Simulation summary

[HISS] C vacancy with added 3 H near the interface of SiO2 on the polar faces of 4H-SiC, distance from interface 1 3.8 Å, within 4H-SiC, (0001) Si-face in contact with SiO2 (remark: one site in one model; the same calculation in HSE06 missed its lab check): transition level above valence band of 4H-SiC (+3/+1) = 0.14 eV, transition level above valence band of 4H-SiC (+1/0) = 2.36 eV, transition level above valence band of 4H-SiC (0/-1) = 2.99 eV